Within DFT-r2SCAN, Rh₃YAs in #107 is found to have a field gradient Vzz (Y) of 3.38 ×10²¹ V/m², a field gradient's asymmetry (Y) of 0.00, a field gradient Vzz (As) of -8.74 ×10²¹ V/m², a field gradient's asymmetry (As) of 0.00, a quadrupole coupling size (As) of 65.7 MHz and a highest NQR line (As) of 32.8 MHz. Cu₂KAsS₃ in #2 was studied in DFT-r2SCAN, where its electron mass (at 12° from the normal to the ab plane) equals 0.89 m_e, its electron mass (at 15° from the normal to the ac plane) equals 2.5 m_e and its electron mass (at 16° from a) equals 3.6 m_e.